First-principles data

Sn2NiF6 (Cmce) was studied in PBE+U, where its magnetic moment equals 0.22 μB/atom.
Within r2SCAN, Cu11Co (C2/m, no. 12) is found to have a magnetic moment of 0.16 μB/atom.
BiMnO3 (Pm-3m, no. 221) was studied in HSE06, where its magnetic moment equals 0.78 μB/atom. In the lab, BiMnO3 (phase not stated) shows a saturation moment per atom of 0.72 μB (polycrystal, bulk).
Fe2LaMgSb2 (P-3m1, no. 164) was studied in WC, where its magnetic moment equals 0.58 μB/atom.